Simulation summary

Y$_{8}$Ru$_{3}$Au$_{2}$ [Cmmm, orthorhombic]; r²SCAN; energy of formation -0.46 eV per atom